First-principles data

Fe7Co2Al3 [Immm], Immm order with 33% unlike pairs / EAM (force field) / energy difference ΔE with respect to the Immm arrangement having 67% dissimilar-atom pairs -21.71 meV atom⁻¹